{"formula": "Pca2_1 ZrO2 (110) slab in vacuum (8 cation layers)", "case": "polar axis c, with 4 H2O taken up on each face per 37 Å² cell", "xc": "r2SCAN+rVV10", "remark": "not checked against measurements", "interlayer relaxation between cation layers 1 and 2 relative to the bulk (numbered from the surface, averaged over both faces) [%]": 1.3, "interlayer relaxation between cation layers 2 and 3 relative to the bulk (numbered from the surface, averaged over both faces) [%]": -1.0, "interlayer relaxation between cation layers 3 and 4 relative to the bulk (numbered from the surface, averaged over both faces) [%]": 1.5, "interlayer relaxation between cation layers 4 and 5 relative to the bulk (numbered from the surface, averaged over both faces) [%]": -0.6}
{"formula": "CoCl2(10-14) surface", "case": "ligand transfer Cl* + Zn(C2H5)2 → C2H5* + ZnCl(C2H5), which hands C2H5 to a top Co atom (originally bonded to 5 Cl), 1.49 nm² cell", "xc": "RPBE//r2SCAN+rVV10", "remark": "not checked against measurements; its electronic state is in doubt", "reaction energy ΔE = E(separated products) − E(separated reactants) [eV]": -0.01, "energy of the adsorbed product state with respect to the separated reactants [eV]": 0.26, "product desorption energy [eV]": -0.27}